DFT-r2SCAN predicts that AlBAs2 in I212121 ([001] axis strained by -3%, remaining dimensions unchanged) has an electron band mass of 0.35 m₀.